DFT results

tetragonal Ta2SiO6 in P42/mnm, tetragonal; DD-r2SCANH with spin-orbit coupling; DD-r²SCANH direct–fundamental gap difference Eg,dir − Eg 0.21 eV
orthorhombic Li2BaTe2 in Pnma, orthorhombic; r2SCAN; formation energy from the elements -1.54 eV/atom
triclinic Bi3RuO7 in P-1, triclinic, gap: HSE06, wavelength: 193, thickness: 500; r2SCAN with independent particles and HSE06's gap, where absorption reaches 1 per μm (remark: by direct transitions alone, 0.29 eV above the indirect gap); photon energy at α = 1 × 10⁴ cm⁻¹ 1.56 eV
orthorhombic Cs2RbInAs2 in Ibam, orthorhombic, temperature: 300; Boltzmann equation in PET-MAD, on a structure that the potential relaxed and DFT didn't; average lattice thermal conductivity at 300 K from the Boltzmann transport equation with a machine-learned potential 0.65 W m-1 K-1; κL along the highest-κL direction (BTE, MLIP, 300 K) 0.84 W m-1 K-1; lowest directional lattice thermal conductivity at 300 K from the Boltzmann transport equation with a machine-learning interatomic potential 0.45 W m-1 K-1; κL anisotropy (max/min) at 300 K from the phonon BTE with an ML potential 1.87; average lattice thermal conductivity without isotope scattering at 300 K from the Boltzmann transport equation with a machine-learned interatomic potential 0.65 W m-1 K-1; average phonon broadening relative to mode frequency at 300 K from the BTE with a machine-learning force field 3.20 %
orthorhombic Ba3O2Te in Pmmn, orthorhombic; r2SCAN+rVV10; density ρ 5.62 g cm⁻³; decomposition energy ΔEd (compound minus competing phases) 85 meV per atom; atomisation energy per atom 5.02 eV/atom
cubic Zr6PtPb in Pm-3, cubic; isotropic Eliashberg theory in r2SCAN; isotropic Eliashberg Tc 5.3 K
BaTa2O6 in P-31m; r2SCANh; cell volume per atom 15.6 Å3/atom
cubic thallium bismuth ditelluride in Fd-3m, cubic, (100) face; r2SCAN+rVV10; E_surf 0.32 J/m²
monoclinic NaCuAl2Te4 in C2/m, monoclinic; r2SCAN; shear elastic modulus 11 GPa; elastic modulus 28 GPa
LaN2 in C2/c; phonons alone in r2SCAN, at 300 K; r2SCAN electron mean free path at 300 K 4.8 nm
rhombohedral GaAlTe2 in R3m, rhombohedral, temperature: 600, bands: hse06, carriers: holes, doping: 19; AMSET without the carriers' screening of phonons (r2SCAN's bands fitted to HSE06's, with spin-orbit coupling); ratio of POP to total scattering rate for holes in the pristine crystal at T = 600 K 80 %; polar optical phonon scattering rate of holes in the pure crystal at 600 K 58.8 per ps; AMSET thermopower at 600 K for 10¹⁹ cm⁻³ hole doping 290 μV K⁻¹
rhombohedral MgCdSn2O6 in R3, rhombohedral, temperature: 300, bands: hse06, carriers: electrons, doping: 19; r2SCAN's bands fitted to HSE06's (with spin-orbit coupling); input bandgap (HSE06+SOC) 3.54 eV
triclinic Ba3Al6Si2O16 in P1, triclinic; r2SCAN; magnetic moment per atom 0.00 μB per atom
triclinic Cs2Tl8Al10HfGe9O40 in P1, triclinic; HSE06, of the electrons alone, at long wavelengths; Δn 0.012; index of refraction (n) 1.727
Ba2ZnN2 in I4/mmm; HSE06; calculated electronic band gap 1.27 eV
Hf2Zr2C3Cl2 in P-3m1; Meep, on r2SCAN+D4; wire-grid polarizer extinction ratio at 193 nm 35.3 dB; transmittance of the wire-grid polariser at a wavelength of 193 nm 26 %